* ordered NiAs0.5Sb0.5 (space group P-6m2), under uniaxial strain of -1.5% in the [11-20] direction: GGA-PBEsol DOS near EF (about ±0.2 eV) 0.513 states/eV per atom, mean Fermi velocity ⟨vF⟩ 5.858 10⁵ m/s, energy relative to the unstrained structure 1.340 meV/atom, σ (uniaxial, tension positive) -1.791 GPa